First-principles data

barium zincate (space group P3121), zinc interstitial, optimal growth conditions for forming the defect by r2SCAN with HSE06 band edges (remark: further charges may be stable) => formation energy with Fermi level in mid gap 0.79 eV
Ge8Te7Se (space group R3m), germanium-site vacancy, Wyckoff position 9b at (0.16, 0.84, 0.83), most favourable chemical potential limit for the defect by r2SCAN+rVV10 with HSE06 band edges => formation energy with Fermi level in mid gap -0.57 eV
zircon-type cerium(IV) silicate, niobium incorporated on the cerium sublattice, optimal growth conditions for forming the defect by r2SCAN with HSE06 band edges (remark: further charges may be stable) => formation energy with Fermi level in mid gap -0.18 eV
HfTi3O8 (space group P-1), samarium incorporated on the hafnium sublattice, optimal growth conditions for forming the defect by r2SCAN with HSE06 band edges => formation energy with Fermi level in mid gap 1.78 eV
BaNbSbO6 (space group P-31c), tungsten incorporated on the antimony sublattice, optimal growth conditions for forming the defect by r2SCAN with HSE06 band edges (remark: further charges may be stable) => formation energy with Fermi level in mid gap -0.77 eV
BiSnSbO6 (space group P312), Nb on Sn's site, in the growth that favours it most by r2SCAN with HSE06 band edges (remark: further charges may be stable) => formation energy with Fermi level in mid gap 0.17 eV
zircon-type scandium vanadate, molybdenum incorporated on the vanadium sublattice, optimal growth conditions for forming the defect by r2SCAN with HSE06 band edges (remark: further charges may be stable) => formation energy with Fermi level in mid gap -0.53 eV
barium tungstate-II, yttrium incorporated on the barium sublattice, Wyckoff 4e, fractional coordinates (0.5, 0.56, 0.85), defect formation energy minimized over allowed chemical potentials by r2SCAN with HSE06 band edges (remark: further charges may be stable) => formation energy with Fermi level in mid gap -0.20 eV
Ca2GeSiN4 (space group I-4), phosphorus incorporated on the silicon sublattice, in equilibrium with the competing phases the host would decompose into by r2SCAN with HSE06 band edges => formation energy with Fermi level in mid gap 0.97 eV
ZnWO4 (space group P2/c), F on O's site, site 4g at 0.28 0.39 0.06, in the growth that favours it most by r2SCAN with HSE06 band edges (remark: further charges may be stable) => formation energy with Fermi level in mid gap -0.86 eV
CsSm(CO3)2 (space group C2/c), thulium incorporated on the samarium sublattice, optimal growth conditions for forming the defect by r2SCAN with HSE06 band edges => formation energy with Fermi level in mid gap 0.18 eV
magnesium sulfate (space group Pnma), vanadium incorporated on the magnesium sublattice, optimal growth conditions for forming the defect by r2SCAN with HSE06 band edges => formation energy with Fermi level in mid gap 0.91 eV